Simulation summary

At the r²SCAN on r²SCAN+rVV10 geometries level, a surface Al atom (bonded to 3 N; 2.1 Å below the adsorbate-free surface's top heavy atom) beside reacted GaMe3 (split into C2H6Ga (on Al and F) and CH3 (on Al)) on AlN(0001), with three F for every four top Al atoms (coverage 1.00 per nm²) (remark: the slab has an unscreened polarization field; other products may be lower) shows a Bader charge of Al (ground state) of 2.37 e and a Bader charge of Al (with the core hole, counting its charge) of 2.58 e.
At the r²SCAN on r²SCAN+rVV10 geometries level, a surface Al atom (bonded to 9 Al, and to Mo of the adsorbate; 0.1 Å below the adsorbate-free surface's top heavy atom) beside intact adsorbed MoCl5 on clean (111) surface of aluminum (coverage = 0.91/nm2) (remark: may be in another magnetic state) shows a Bader charge of Al (ground state) of -0.30 e and a Bader charge of Al (with the core hole, counting its charge) of -1.73 e.
According to r²SCAN on r²SCAN+rVV10 geometries, a surface Al atom (bonded to 4 O and F, and to O of the adsorbate; 1.7 Å below the adsorbate-free surface's top heavy atom) beside intact adsorbed hexafluoroacetylacetone (enol) on F/a-Al2O3 at 7.2 F atoms nm⁻² (coverage = 0.90/nm2) (remark: one small patch, and a learned potential made the glass; the surface is metastable, as it has a lower form) has a Bader charge of Al (ground state) of 2.53 e and a Bader charge of Al (with the core hole, counting its charge) of 3.00 e.